First-principles data

formula & symmetry & case & theory & remark & result \\
\hline
VFeSb & No. 216 & +0.5% uniaxial deformation along [001] & GGA-PBEsol & without LO-TO splitting & highest phonon wavenumber at q = 0 (without LO–TO splitting) 282 cm-1 \\
lithium indium telluride & No. 164 & -0.75% uniaxial deformation along [11-20] & GGA-PBEsol & without LO-TO splitting & highest phonon wavenumber at q = 0 (without LO–TO splitting) 250 cm-1 \\
BiInK$_{2}$I$_{6}$ & R$\bar{3}$ & - & GGA-PBEsol & - & lowest optical-branch frequency at the BZ center (negative for an imaginary mode) 29.06 cm-1 \\
La2GaSn2Ge & P-6m2 & - & GGA-PBEsol & - & electronic density of states near the Fermi level (within about 0.2 eV) 0.517 states/eV per atom; Hill shear modulus 17.07 GPa; Hill-averaged Young's modulus 46.88 GPa; elastic stiffness constant C$_{11}$ 90.87 GPa; elastic stiffness constant C$_{12}$ 82.05 GPa; elastic stiffness constant C$_{13}$ 35.88 GPa \\
Ba2GaNbO6 & Fm-3m & - & r²SCAN & - & V/N 13.1 Å^3/atom \\
BeHg$_2$TeSe$_2$ & No. 36 & - & HISS & - & V/N 26.0 Å^3/atom \\
BaSnSSe & No. 25 & - & PET-OMat-S (machine-learned potential) & - & V/N 32.9 Å^3/atom \\
europium dicarbide & No. 139 & (001) plane strained biaxially by +3% & GGA-PBEsol & doubtful: the average over energy may be far from the value at the Fermi level itself, and can even change the other way & electronic density of states near the Fermi level (within about 0.2 eV) 2.503 states/eV per atom; Fermi velocity averaged over the Fermi surface 0.580 10⁵ m/s; spin polarisation near the Fermi level 95.18 % \\